DFT results

At the r2SCAN+rVV10 level, orthorhombic TiMo2Al9 in Fmmm shows a DOS near EF (about ±0.4 eV) of 0.342 states/eV per atom.